DFT results

Within r2SCAN, Al4CaPd6 in P-6m2 is found to have a resistivity times mean free path along worst axis of 21.0 ×10⁻¹⁶ Ω m².
AgGa4IrSc2 in Amm2 was studied in r2SCAN, where its resistivity times mean free path along worst axis equals 25.1 ×10⁻¹⁶ Ω m².